HSE06 on r2SCAN+rVV10 geometries gives a freestanding ZrO2 membrane with (011) faces and 7 cation layers, derived from the monoclinic P21/c polymorph (nothing adsorbed on either face) (remark: not checked against measurements; the k-mesh can miss a band edge) a χ (from bulk CBM, face with higher E_vac) of 2.13 eV and a bulk-referenced electron affinity (lower-vacuum-level side) of 1.72 eV.

one-shot HSE06 on r2SCAN+rVV10 orbitals and geometries predicts that a substrate-free Hf0.5Zr0.5O2 film with a thickness of 3 cation layers, cut parallel to the (111) plane of the polar Pca21 crystal (spontaneous polarization along c, Hf and Zr on alternating atomic planes, 1 × 2 lateral cell, positive face gains and negative face loses 1 O²⁻ per 91 Å²) (remark: not checked against measurements; the k-mesh can miss a band edge) has an electron affinity of the P+ face measured from the bulk E_C of 2.29 eV and a χ (bulk CBM, P⁻ surface) of 2.13 eV.

r2SCAN+rVV10 predicts that a freestanding HfO2 membrane with (-101) faces and 8 cation layers, derived from the monoclinic P21/c polymorph (1×2 surface cell, no adsorbates) (remark: not checked against measurements; the k-mesh can miss a band edge) has a depth of the bulk conduction band minimum below the mean vacuum level of the two faces of 2.48 eV.